Task: estimate the DFT-r2SCAN result for a hafnia(110) slab (Pca21, orthorhombic) (terminated by 2 O, with O beneath).
Answer: occupied surface-state energy relative to the VBM 0.49 eV, depth of empty surface states below the conduction band minimum 0.10 eV and mean of the two principal surface stresses (tension positive) -0.7 N/m

Q: What does r2SCAN with HSE06 band edges give for Zr on Sc's site in YScO2Se (P21/m) (remark: further charges may be stable)?
A: The unpaired-spin count for q = +1 is 0.00 and the unpaired-spin count for q = 0 is 1.

Q: What does DFT-HSE06 give for a BaCa6O(PO4)4(11-26) slab (R-3m, rhombohedral) (terminated by a half layer of O, with Ca, O, a half layer of O and O beneath, from the bulk band edges)?
A: The electron affinity (EA) is 0.93 eV.

Task: estimate the r2SCAN with HSE06 band edges result for vanadium substituting for Si in 10H-silicon carbide (P3m1, trigonal) (site 1c at 2/3 1/3 0.7, in the growth that favours it most).
Answer: defect formation energy E^f for a mid-gap Fermi level 2.56 eV

Q: What does r2SCAN with HSE06 band edges give for the Ba(i) defect in BaZn2(PO4)2 (P21/c, monoclinic) (remark: further charges may be stable)?
A: The unpaired-spin count for q = +2 is 0.00 and the unpaired-spin count for q = +1 is 1.

Task: estimate the r2SCAN+rVV10 result for BiSbTe3 (R3m).
Answer: heat of formation -0.20 eV atom⁻¹

Q: What does DFT-r2SCAN give for a Sc6AsS5(010) slab (C2/m, monoclinic) (Sc2S2-terminated, with Sc2AsS beneath)?
A: The outward displacement of the outermost S atoms relative to the slab centre is 0.08 angstrom and the outward displacement of the outermost Sc atoms relative to the slab centre is -0.21 angstrom.

Task: estimate the DFT-HSE06 result for the N(O) defect in Ca4Si2O7F2 (P21/c, monoclinic) (site 4e at 0.44 0.23 0.62).
Answer: (-1/0) thermodynamic transition level above the valence band edge 2.49 eV and (-1/0) thermodynamic transition level below the conduction band edge 3.97 eV

Task: estimate the r2SCAN+rVV10 with HSE06 band edges result for the V(Zn) defect in ordered Cd0.5Zn0.5Se (P-4m2, tetragonal) (remark: further charges may be stable).
Answer: zero-phonon line energy E_ZPL for capture of an electron by the defect with charge -1 0.98 eV, relaxation energy for electron capture in charge state -1 0.39 eV, mean phonon energy E_ph for capture of an electron by the -1 charge state 15 meV, lower bound to the Huang-Rhys S factor for electron capture at a centre in charge state -1 26.2, classical barrier for nonradiative electron capture in the -1 charge state 0.22 eV and emission peak energy for radiative electron capture in charge state -1 0.59 eV

Q: What does DFT-HSE06 give for the Mn(Zn) defect in zinc aluminate spinel?
A: The emission FWHM at 300 K for electron capture in charge state +1 is 0.86 eV.

Q: What does r2SCAN with HSE06 band edges give for the Li(i) defect in alpha-gallium phosphate (P3121, trigonal) (in the growth that favours it most) (remark: further charges may be stable)?
A: The defect formation energy E^f for a mid-gap Fermi level is 0.03 eV.

Task: estimate the r2SCAN+rVV10 result for a random alloy of Pb0.75Ni0.25S (Fm-3m, cubic) (remark: The cell didn't keep the structure that is given, since its atoms lie 0.40 Å (rms) from their sites, so its values are those of a distorted form).
Answer: heat of formation -0.50 eV atom⁻¹